- homogeneous gas reaction in which GaH(CH₃)₂ and AlH₃ swap ligands to yield GaH₂(CH₃) and AlH₂(CH₃): ωB97X-D3(BJ) r(Ga–H) for the bond formed in the first product 1.57 Å, Mayer bond order of the first product's new gallium–hydrogen bond 0.95, Hirshfeld charge of Ga in the first product 0.43 e, length of the newly formed Al–C bond in the second product 1.95 Å, Mayer bond order of the new Al-C bond in the second product 1.07, Hirshfeld (stockholder) charge on the second product's Al atom 0.52 e